{"formula": "bare AlN(10-10) facet", "case": "reaction WF6 → WF5* + F* (dissociative adsorption), 0.93 nm² slab cell", "xc": "HSE06-D3(BJ)//r2SCAN+rVV10", "remark": "r2SCAN+rVV10 missed its lab check on barriers; a lower path may exist", "activation barrier (from the adsorbed state) [eV]": 0.01, "transition-state energy (relative to the separated reactants) [eV]": -4.00}
{"formula": "Ge(100)-(2×1), with one H on each dimer atom, after adsorbing 3.1 HCl per nm²", "case": "1.28 nm² cell", "xc": "r2SCAN+rVV10", "remark": "a rebuilt layer, which a real surface needn't reach; this method missed its lab check on level shifts", "shift of the vacuum level from the unmodified surface (against the potential deep in the slab) [eV]": 0.92}